Mg2Si in Fm-3m by r²SCAN -> largest eigenvalue of κ_lat (r2SCAN, phonon BTE, T = 300 K) 12.44 W/m-K
MgAs₂O₆ in P-31m by r²SCAN -> largest eigenvalue of κ_lat (r2SCAN, phonon BTE, T = 300 K) 24.81 W/m-K, lattice thermal conductivity enhancement on isotopic purification at room temperature (r2SCAN) 0.93 %
CaMg3O4 in Pm-3m by r²SCAN -> largest eigenvalue of κ_lat (r2SCAN, phonon BTE, T = 300 K) 13.44 W/m-K
orthorhombic perovskite scandium aluminate by r²SCAN -> largest eigenvalue of κ_lat (r2SCAN, phonon BTE, T = 300 K) 12.61 W/m-K